First-principles data

## Sb at the fcc Cu Σ13 (320)[001] symmetric tilt boundary, substituting on the most compressed Cu site, one solute atom per 0.69 nm²
DFT-r2SCAN results
remark: this method missed its lab check
energy change on moving the solute from a substitutional site in bulk Cu to the segregation site: -0.18 eV

## interfacial Ga in the Cu(111)/bcc-Ta(110) coincidence-lattice supercell, one solute atom per 0.78 nm², matched at 14:10 surface cells, rotated by 10.2°, Ta strained by 3.1% and -2.7%
DFT-r2SCAN results
remark: not checked against measurements; an idealized interface, with no sites tried inside the Ta
E<sub>seg</sub>,min (from a bulk Cu substitutional site, negative if bound): -0.19 eV

## sodium segregated at the Cu(111)∥Ru(0001) coincidence interface, substituting on the most compressed Cu site, one solute atom per 0.72 nm², matched at 13:12 surface cells, rotated by 16.1°, Ru strained by -2.7% and -2.7%
DFT-r2SCAN results
remark: not checked against measurements; an idealized interface, with no sites tried inside the Ru
energy change on moving the solute from a substitutional site in bulk Cu to the segregation site: 0.06 eV

## Mg at the coincidence interface of Cu(111) with two sheets of 2H-MoS2, one solute atom per 1.04 nm², matched at 19:12 surface cells, rotated by 6.6°, MoS2 strained by -0.2% and -0.2%
rev-vdW-DF2 results
remark: not checked against measurements; an idealized interface, with no sites tried inside the MoS2
E<sub>seg</sub>,min (from a bulk Cu substitutional site, negative if bound): -0.26 eV